| crystal | space group | functional | spin moment of Ru [μB] |
|---|---|---|---|
| cubic RuO2 | Pa-3, No. 205 | BLYP | 0.00 |
| B2 GaRu | - | BEEF-vdW | 0.00 |